Simulation summary

AgTa35Te5Se5 [P2, #3] by r2SCAN+rVV10 → bulk modulus 95 GPa
NiMgLa2O6 [R-3, #148] by r2SCAN+U → bulk modulus 168 GPa
GaNi2ReTi2 [Cmcm, #63] by DFT-r2SCAN → bulk modulus 194 GPa
CePmN2 [R-3m] by DFT-r2SCAN → bulk modulus 140 GPa
Sc4ZrN4 [I4/m] by DFT-r2SCAN → bulk modulus 177 GPa
AlPt5Zr [P4/mmm, #123] by DFT-r2SCAN → bulk modulus 212 GPa
Zn11Mg6As2Te14 [Fmm2, #42] by DFT-r2SCAN → bulk modulus 43 GPa
Ta8Si9As7 [P4mm, #99] by DFT-r2SCAN → bulk modulus 171 GPa